Simulation summary

MnPd4Au3 (space group I4/mmm); DFT-r2SCAN (remark: the magnetic order is undecided); maximum atomic magnetic moment μ_max 4.24 μB; saturation magnetic polarisation Js 0.44 T; Fermi-level spin polarization magnitude 1 %; energy by which FM order is favored over the best competing order 0.0 meV per magnetic atom
Hf2MoTl (space group P4/mmm); the Boltzmann equation for a metal (r²SCAN, scaled by Ziman's formula, with PBEsol's spin-orbit correction); phonon-limited resistivity at 77 K from the Ziman formula (r2SCAN, including any spin-orbit correction) 6.72 uOhm cm